Simulation summary

According to RPBE ΔSCF on r2SCAN+rVV10 geometries, a surface Co atom (bonded to 7 Si, and to B of the adsorbate; 0.4 Å below the adsorbate-free surface's top heavy atom) beside reacted BF3 (split into BF2 (on Co) and F (on Si)) on pristine CoSi2(111) terminated by a complete Si–Co–Si triple layer (adsorbate coverage of 0.91 per nm²) (remark: its lab check passed, but had no case like this; its calibration, in a metal, may not carry over; other products may be lower) has a Co 2p3/2 core-electron binding energy (CEBE) from E_F on a scale anchored to one measured line of 778.63 eV. According to r2SCAN ΔSCF on r2SCAN+rVV10 geometries, a Co atom (in C10H8Co; bonded to 10 C, and to Co of the surface) of reacted CoCp2 (split into C10H8Co (on Co) and 2 × H (on Co)) on bare Co(0001) (coverage 1.19 per nm²) (remark: its lab check passed, but had no case like this; its calibration, in a metal, may not carry over; other products may be lower; less sure for a transition metal in a compound) has a Co 2p3/2 core-electron binding energy (CEBE) from E_F on a scale anchored to one measured line of 779.43 eV.